First-principles data

crystal & space group & theory & result \\
\hline
Ca-In-Sn compound Ca$_{2}$In$_{7}$Sn$_{2}$ & C2/m & r2SCAN meta-GGA & d$_{NN}$(In–In) 3.03 Å; In–Sn nearest-neighbor distance 3.15 Å; Ca–In nearest-neighbor distance 3.31 Å \\
Cr-Co-Ni compound Cr$_{2}$CoNi & Pmmm & r2SCAN meta-GGA & worst-axis ρ$_{0λ}$ 11.7 ×10⁻¹⁶ Ω m² \\
Ag3 Br6 Cl2 Tl1 & C2/m & r2SCAN+rVV10 & Ag–Cl nearest-neighbor distance 2.42 Å; Ag–Br nearest-neighbor distance 2.69 Å; Tl–Br nearest-neighbor distance 2.76 Å \\
Cs1 Ge1 I4 Rb1 & I4mm & r2SCAN+rVV10 & energy spacing of the two uppermost valence bands 1.11 eV \\